amorphous ternary oxide containing indium and zinc in a mole ratio of 5 to 1, O atom (bonded to 3 In and 1 Zn; 3.20 Å from the defect) at interstitial H (charge +1; as a hydroxyl; nearest metals Zn at 2.2 Å, In at 2.5 Å, In at 2.5 Å, Zn at 2.7 Å and In at 2.8 Å) / r2SCAN (remark: such values missed their lab check; a learned potential made the glass) / ¹⁷O quadrupolar coupling constant C_Q: -1.73 MHz / electric field gradient asymmetry parameter: 0.68
amorphous InGaZnO₄, O atom (bonded to 2 In and 2 Zn; 3.63 Å from the defect) at an O vacancy (charge 0; the missing O was bonded to 3 In and 1 Zn; nearest metals Zn at 1.6 Å, In at 1.6 Å, In at 2.3 Å, In at 2.5 Å and Ga at 3.6 Å) / HSE06 on r2SCAN geometries (remark: such values missed their lab check; a learned potential made the glass; the sign means little, as η is near 1) / ¹⁷O quadrupolar coupling constant C_Q: 2.84 MHz
amorphous ternary oxide containing indium and gallium in a mole ratio of 1 to 1, O atom (neighbours Ga at 1.90 Å (which has 5 O), In at 2.10 Å (6 O), In at 2.13 Å (5 O), Ga at 2.24 Å (5 O); 3.43 Å from the defect) at an O vacancy holding one H (charge +1; as H on metal; the missing O was bonded to 1 In and 2 Ga; nearest metals Ga at 1.8 Å, In at 2.0 Å, Ga at 2.7 Å, Ga at 3.0 Å and In at 3.2 Å) / r2SCAN (remark: such values missed their lab check; a learned potential made the glass) / ¹⁷O quadrupolar coupling constant C_Q: 2.66 MHz / electric field gradient asymmetry parameter: 0.73
amorphous multicomponent oxide with In, Ga and Zn cations in a mole ratio of 1:2:1, O atom (bonded to 1 In, 2 Ga and 1 Zn; to 2 Ga and 1 Zn without the defect; 3.51 Å from the defect) at an O vacancy (charge 0; the missing O was bonded to 3 Ga; nearest metals Ga at 1.6 Å, Ga at 1.8 Å, Ga at 2.4 Å, Zn at 2.7 Å and Ga at 3.5 Å) / HSE06 on r2SCAN geometries (remark: such values missed their lab check; a learned potential made the glass) / ¹⁷O quadrupolar coupling constant C_Q: 1.42 MHz
amorphous ternary oxide containing gallium and zinc in a mole ratio of 2 to 1, O atom (bonded to 2 Ga and 1 Zn at 1.81 to 2.04 Å), defect-free, quenched sample 2 / LAK on r2SCAN geometries (remark: such values missed their lab check; a learned potential made the glass) / ¹⁷O quadrupolar coupling constant C_Q: 3.84 MHz
amorphous multicomponent oxide with In, Ga and Zn cations in a mole ratio of 2:3:1, O atom (bonded to 2 In and 1 Ga at 1.84 to 2.10 Å), defect-free, quenched sample 2 / r2SCAN (remark: such values missed their lab check; a learned potential made the glass) / ¹⁷O quadrupolar coupling constant C_Q: 4.89 MHz / electric field gradient asymmetry parameter: 0.45
amorphous multicomponent oxide with In, Ga and Zn cations in a mole ratio of 1:1:2, O atom (bonded to 1 In and 3 Zn; 3.19 Å from the defect) at interstitial H (charge -1; as H on metal; nearest metals Ga at 1.7 Å, In at 1.9 Å, Zn at 2.7 Å, In at 3.1 Å and Zn at 3.2 Å) / LAK on r2SCAN geometries (remark: such values missed their lab check; a learned potential made the glass; usually not the lowest form at this charge) / ¹⁷O quadrupolar coupling constant C_Q: 2.20 MHz
amorphous ternary oxide containing indium and gallium in a mole ratio of 1 to 2, O atom (bonded to 2 In and 1 Ga; to 2 In and 2 Ga without the defect; 2.84 Å from the defect) at an O vacancy holding two H (charge 0; as two H on metals; the missing O was bonded to 1 In and 2 Ga; nearest metals Ga at 1.9 Å, In at 2.4 Å, In at 3.1 Å, Ga at 3.3 Å and Ga at 3.4 Å) / LAK on r2SCAN geometries (remark: such values missed their lab check; a learned potential made the glass; includes a lasting rearrangement of the glass) / ¹⁷O quadrupolar coupling constant C_Q: 5.30 MHz
amorphous ternary oxide containing indium and zinc in a mole ratio of 1 to 3, O atom (bonded to 4 Zn; 3.77 Å from the defect) at interstitial H (charge -1; as H on metal; nearest metals Zn at 1.7 Å, Zn at 1.8 Å, In at 2.7 Å, Zn at 2.7 Å and Zn at 2.9 Å) / r2SCAN (remark: such values missed their lab check; a learned potential made the glass; usually not the lowest form at this charge) / ¹⁷O quadrupolar coupling constant C_Q: 2.17 MHz / electric field gradient asymmetry parameter: 0.28
amorphous multicomponent oxide with In, Ga and Zn cations in a mole ratio of 3:1:2, O atom (bonded to 1 In, 1 Ga and 2 Zn; 3.91 Å from the defect) at an O vacancy (charge 0; the missing O was bonded to 2 In, 1 Ga and 1 Zn; nearest metals Ga at 1.5 Å, In at 1.9 Å, Zn at 2.0 Å, In at 2.6 Å and Ga at 3.0 Å) / r2SCAN (remark: such values missed their lab check; a learned potential made the glass) / ¹⁷O quadrupolar coupling constant C_Q: 3.52 MHz / electric field gradient asymmetry parameter: 0.34
amorphous multicomponent oxide with In, Ga and Zn cations in a mole ratio of 2:1:1, O atom (bonded to 2 In and 2 Zn; 2.39 Å from the defect) at an O vacancy (charge 0; the missing O was bonded to 2 In, 1 Ga and 1 Zn; nearest metals Zn at 1.4 Å, In at 2.3 Å, In at 2.4 Å, Ga at 2.4 Å and Zn at 3.5 Å) / LAK on r2SCAN geometries (remark: such values missed their lab check; a learned potential made the glass; it may ionize in a larger cell) / ¹⁷O quadrupolar coupling constant C_Q: -2.22 MHz
amorphous ternary oxide containing indium and gallium in a mole ratio of 1 to 5, O atom (bonded to 2 In and 2 Ga at 1.90 to 2.54 Å), defect-free, quenched sample 1 / HSE06 on r2SCAN geometries (remark: such values missed their lab check; a learned potential made the glass) / ¹⁷O quadrupolar coupling constant C_Q: 4.12 MHz